First-principles data

compound  space group  system  functional  result
Fe3CoNi4  P4/mmm  -  EAM (force field)  volume 11.2 Å³/atom
Ca2SbPO6  Cmcm  -  r²SCAN  calculated band gap 3.45 eV
TiNi5Cu2  I4/mmm  +0.8% biaxial strain in the (001) plane  MACE-MPA-0 (machine-learned potential)  volume 11.8 Å³/atom
Ga3Al3N4As2  P3m1  -  r²SCAN  calculated band gap 0.00 eV